According to r²SCAN, CGaHfNb in P$\bar{6}$m2 (same cell size and shape as TiNbGaC) has a bulk modulus of 246 GPa. At the PET-OMAD-S (machine-learned potential) level, AuCuS in Cmcm shows a bulk modulus of 68 GPa. According to MACE-MPA-0 (machine-learned potential), Al$_{4}$Cu$_{2}$Ti in R$\bar{3}$m has a bulk modulus of 114 GPa. According to LDA, FeNi$_{4}$ in I4/m has a bulk modulus of 249 GPa. According to GGA-PBEsol, LaMnNP in P4/nmm has a bulk modulus of 169 GPa. At the PET-OMat-S (machine-learned potential) level, AgPdRhZr in Pmmm shows a bulk modulus of 161 GPa. At the PET-OMat-S (machine-learned potential) level, H$_{6}$IrLa in R$\bar{3}$m shows a bulk modulus of 65 GPa. At the BLYP level, BrCa$_{3}$Cl$_{2}$P in P4/mmm shows a bulk modulus of 36 GPa. According to PET-OMat-S (machine-learned potential), CoCu$_{3}$ in Pm$\bar{3}$m has a bulk modulus of 150 GPa. At the MACE-MPA-0 (machine-learned potential) level, C$_{4}$MoV$_{3}$ in P4/mmm shows a bulk modulus of 329 GPa. According to PET-OMAD-S (machine-learned potential), ordered Cd$_{0.5}$Zn$_{0.5}$S in P4/mmm (same cell size and shape as CdZnSe$_{2}$) has a bulk modulus of 45 GPa. At the PET-OMAD-S (machine-learned potential) level, Ba$_{3}$Pd$_{8}$Pt in R$\bar{3}$m shows a bulk modulus of 99 GPa. At the PET-OMat-S (machine-learned potential) level, Al$_{2}$CuRu in P4/mmm shows a bulk modulus of 154 GPa. According to PET-OMat-S (machine-learned potential), Ga$_{2}$MgMnRu$_{4}$ in P4/mmm has a bulk modulus of 187 GPa. According to MACE-MPA-0 (machine-learned potential), Co$_{2}$Ni$_{3}$Si$_{10}$ in Immm has a bulk modulus of 183 GPa. According to r²SCAN, NiAs-type PtSn in P63/mmc has a bulk modulus of 145 GPa.